At the r²SCAN level, the (11$\bar{1}$) surface of M'-type DyTaO$_{4}$ (O termination above 2 O) (remark: 4f levels left out) shows an occupied surface-state energy relative to the VBM of 0.27 eV and an isotropic surface stress f (tensile positive) of 2.5 N/m.
At the r²SCAN level, the (001) surface of Ag1 O6 Y3 in No. 2 (half a layer of Ag termination above O) shows an occupied surface-state energy relative to the VBM of 0.64 eV and an isotropic surface stress f (tensile positive) of -0.3 N/m.
At the r²SCAN level, the (110) surface of ZrO2 in Pca21 (ending in 2 O over O) shows an occupied surface-state energy relative to the VBM of 0.37 eV and an isotropic surface stress f (tensile positive) of -0.6 N/m.
According to r²SCAN, the (0001) surface of PdZrF6 in R-3 (ending in half a plane of Pd over 3 F) has an occupied surface-state energy relative to the VBM of 0.34 eV, an empty surface state depth below E$_{C}$ of 0.23 eV and an isotropic surface stress f (tensile positive) of 0.0 N/m.
According to r²SCAN, the (101) surface of Ba2 O5 W1 in No. 62 (2 O termination above Ba) has an occupied surface-state energy relative to the VBM of 0.16 eV and an isotropic surface stress f (tensile positive) of 0.0 N/m.
At the r²SCAN level, the (001) surface of O3 Rh1 Sc1 in No. 14 (half a layer of O termination above Sc, Sc, 2 O, 2 O, 4 Rh, 2 O, 2 O, Sc, Sc and 4 O) shows an occupied surface-state energy relative to the VBM of 0.35 eV, an empty surface state depth below E$_{C}$ of 0.98 eV and an isotropic surface stress f (tensile positive) of 0.0 N/m.
According to r²SCAN, the (1$\bar{1}$0) surface of InAsO$_{4}$·H$_{2}$O in No. 2 (H (out of H2O) termination above OH (out of H2O) and O) has an occupied surface-state energy relative to the VBM of 0.41 eV and an isotropic surface stress f (tensile positive) of 1.0 N/m.
At the r²SCAN level, the (10-10) surface of LaTiSbO6 in P-31c (ending in half a plane of La2O4 over TiSb) shows an occupied surface-state energy relative to the VBM of 0.38 eV and an isotropic surface stress f (tensile positive) of -0.4 N/m.
According to r²SCAN, the (001) surface of H2 Mg1 O8 Se2 in No. 14 (half a layer of Mg termination above O) has an occupied surface-state energy relative to the VBM of 0.63 eV and an isotropic surface stress f (tensile positive) of -0.4 N/m.
At the r²SCAN level, the (110) surface of βII-Li$_{2}$ZnSiO$_{4}$ (Zn termination above O) shows an occupied surface-state energy relative to the VBM of 0.29 eV, an empty surface state depth below E$_{C}$ of 0.12 eV and an isotropic surface stress f (tensile positive) of -0.4 N/m.
At the r2SCAN+rVV10 level, the (210) surface of Al4SbAs3 in P-43m (ending in half a plane of SbAs over Al) shows an occupied surface-state energy relative to the VBM of 1.00 eV and an isotropic surface stress f (tensile positive) of 1.3 N/m.
According to r²SCAN, the (201) surface of Gd2Mo3O12 in P-421m (ending in O (out of 3 O) over O, O, Gd, 2 O (out of 3 O) and O) has an occupied surface-state energy relative to the VBM of 0.36 eV and an isotropic surface stress f (tensile positive) of 0.6 N/m.
According to r²SCAN, the (010) surface of La2 O9 W2 in No. 2 (2 O termination above La) has an occupied surface-state energy relative to the VBM of 0.46 eV and an isotropic surface stress f (tensile positive) of 0.2 N/m.
At the r²SCAN level, the (101) surface of ordered K$_{0.75}$Li$_{0.25}$Si in No. 62 (2 K termination above K) shows an occupied surface-state energy relative to the VBM of 0.15 eV, an empty surface state depth below E$_{C}$ of 0.59 eV and an isotropic surface stress f (tensile positive) of 0.3 N/m.
According to r²SCAN, the (021) surface of K$_{3}$Zr(SO$_{4}$)F$_{5}$·H$_{2}$O in No. 14 (K termination above H) has an occupied surface-state energy relative to the VBM of 0.20 eV and an isotropic surface stress f (tensile positive) of 0.2 N/m.
According to r²SCAN, the (010) surface of FeSbS in P21/c (ending in SbS over Fe) has an occupied surface-state energy relative to the VBM of 0.29 eV, an empty surface state depth below E$_{C}$ of 0.35 eV and an isotropic surface stress f (tensile positive) of 0.6 N/m.
At the r²SCAN level, the (100) surface of Cl1 Cs1 F3 Sb1 in No. 121 (2 F termination above Sb$_{2}$Cl, half a layer of F, half a layer of F and Cs$_{4}$Cl$_{2}$) shows an occupied surface-state energy relative to the VBM of 0.20 eV and an isotropic surface stress f (tensile positive) of 0.0 N/m.
At the r²SCAN level, the (010) surface of LiB6C in Amm2 (ending in Li over 2 B) shows an occupied surface-state energy relative to the VBM of 1.18 eV and an isotropic surface stress f (tensile positive) of -0.8 N/m.
At the r²SCAN level, the (111) surface of Ca1 Ga4 O7 in No. 15 (Ca termination above Ga) shows an occupied surface-state energy relative to the VBM of 0.71 eV and an isotropic surface stress f (tensile positive) of 0.5 N/m.
According to r2SCAN+rVV10, the (101) surface of Ba2OTe in P4/nmm (ending in Te over Ba) has an occupied surface-state energy relative to the VBM of 0.58 eV and an isotropic surface stress f (tensile positive) of 0.4 N/m.
At the r²SCAN level, the (10$\bar{1}$4) surface of Ba1 O24 P6 Zr4 in No. 148 (O termination above Zr$_{2}$O$_{2}$) shows an occupied surface-state energy relative to the VBM of 0.96 eV, an empty surface state depth below E$_{C}$ of 0.66 eV and an isotropic surface stress f (tensile positive) of 0.4 N/m.
According to r2SCAN+rVV10, the (001) surface of Mg(H2SO4)2(HSO4)2 in P21/c (ending in O over HO (out of HO2), H (out of HO2), O, O, half a plane of S, HO, 2 O (out of HO2), O (out of HO2) and Mg) has an occupied surface-state energy relative to the VBM of 1.16 eV, an empty surface state depth below E$_{C}$ of 0.23 eV and an isotropic surface stress f (tensile positive) of 0.0 N/m.
According to r²SCAN, the (010) surface of LiZnPO4·H2O in Pna21 (ending in LiO2H over Zn) has an occupied surface-state energy relative to the VBM of 0.51 eV and an isotropic surface stress f (tensile positive) of 0.8 N/m.
At the r²SCAN level, the (110) surface of Ca2ZnSi2O7 in P-421m (ending in half a plane of Zn over 2 O) shows an occupied surface-state energy relative to the VBM of 0.73 eV, an empty surface state depth below E$_{C}$ of 0.15 eV and an isotropic surface stress f (tensile positive) of 0.8 N/m.